DFT results

[r2SCAN] Mg2H3F (space group Cmcm, #63): hole effective mass along b = 0.88 m_e, m*h,a = 1.9 m_e, mh* (∥ c) = 2.5 m_e
[r2SCAN] MnPd4Al5 (space group P4/mmm, #123): logarithmic derivative of the magnetic moment with respect to volume = 1.24, bulk modulus −V(∂P/∂V) = 146 GPa
[r2SCAN] LuPtSi (space group Pnma, #62): lightness (L*) = 72, CIELAB a* (+ red, − green) = -2, yellowness (b*) = 4, CIE 1976 a,b chroma = 5
[r2SCAN] Na2MgUS4 (space group P2/m, #10): conduction-band effective mass = 3.00 m_e
[r2SCAN] Y2ZrRh3 (space group P-3m1, #164) (remark: metallic, and in good metals electrons carry most of the heat): electronic thermal conductivity at 300 K from the Wiedemann–Franz law (PBEsol) = 35 W/(m K), B/G = 3.98, longitudinal sound velocity = 4.60 km/s, sound velocity vT (shear mode) = 2.00 km/s, mean sound speed = 2.25 km/s, Debye temperature = 251 K, minimal lattice thermal conductivity (k_min) = 0.67 W/(m K)
[r2SCAN] Am2BrF4 (space group R-3m): Am local moment = 5.89 μB
[r2SCAN+U] Ca2MnTaO6 (space group P-1, #2): shear modulus of elasticity = 81.4 GPa, Young's modulus (Y) = 210 GPa, Poisson's ratio (μ) = 0.29, ρ_calc = 5.80 g/cc, bulk modulus −V(∂P/∂V) = 162 GPa, universal anisotropy = 0.25; vs observed: CaMn0.5Ta0.5O3 (alloy, orthorhombic perovskite, Pnma): density 5.811 g/cm³ (X-ray density)
[r2SCAN+rVV10] NaAcSe2 (space group R-3m, #166): zz component of the Na electric-field-gradient tensor in its principal axis system = 0.127 ×10²¹ V/m², sodium electric field gradient (EFG) asymmetry parameter = 0.00, Na quadrupolar coupling constant CQ (absolute value) = 0.320 MHz, highest NQR transition frequency for Na = 0.160 MHz, zz component of the Ac electric-field-gradient tensor in its principal axis system = 7.69 ×10²¹ V/m², actinium electric field gradient (EFG) asymmetry parameter = 0.00
[r2SCAN] CuInGa2 (space group Cmcm): optical absorption per unit volume of a small spherical particle in water between 400 and 700 nm = 5.5 μm²/μm³, optical absorption per unit volume of a small spherical particle in water between 700 and 1350 nm = 1.3 μm²/μm³
[r2SCAN] Zr2VB6 (space group P6/mmm, #191): closest B–B contact distance = 1.75 Å, V–B nearest-neighbor distance = 2.46 Å, Zr–B nearest-neighbor distance = 2.50 Å
[r2SCAN shifted to the HSE06 gap] Mg3(BO3)2 (space group Pnnm): n (E ∥ a, λ = 589 nm) = 1.66, refractive index nb at 589 nm = 1.63, n (E ∥ c, λ = 589 nm) = 1.65; vs observed: refractive index 1.6527 (orthorhombic, at 589 nm, least principal value), refractive index 1.6725 (kotoite, single crystal, at 589 nm, greatest principal value, artificial crystal, prism)
[r2SCAN] FrIrF6 (space group C2/m, #12): hole eff. mass (14° from c) = 13 m_e, hole effective mass along b = 17 m_e
[r2SCAN] PbTiSiO5 (space group C2/c, #15): average volume of lead atoms by Bader partitioning = 19.9 Å3, average volume of titanium atoms by Bader partitioning = 6.9 Å3, average volume of silicon atoms by Bader partitioning = 2.9 Å3, average volume of oxygen atoms by Bader partitioning = 13.9 Å3
[r2SCAN] Au6AlGe2 (space group C2/m, #12): lightness (L*) = 86, CIELAB a* (+ red, − green) = 0.00, yellowness (b*) = 2, CIE 1976 a,b chroma = 2
[r2SCAN] Sc2ZrAuN (space group P4/mmm): mean Bader charge on scandium atoms = 1.59 e, mean Bader charge on zirconium atoms = 1.61 e, mean Bader charge on gold atoms = -2.76 e, mean Bader charge on nitrogen atoms = -2.03 e
[r2SCAN] antimony sulfate (space group R-3c, #167): m* of holes parallel to the (001) plane = 1.1 m_e, mh* (∥ c) = 1.5 m_e